First-principles data

Zr$_{4}$Zn$_{6}$AlSn$_{5}$ (Fmmm)
functional: OFR2
remark: doubtful: it includes the strain energy of another functional's geometry
energy of mixing from Zr2Zn3Al3 and Zr2Zn3Sn3 in the Pmmm structure: -3.613 meV/atom